Simulation summary

[r2SCAN with semicore states] InGaZnO4 in a low-density amorphous state at 4.75 g/cm³, O atom (bonded to 2 Ga and 1 Zn at 1.80 to 2.01 Å), defect-free, quenched sample 4 (remark: such values missed their lab check; a learned potential made the glass): nuclear quadrupole coupling constant C_Q of ¹⁷O = 3.91 MHz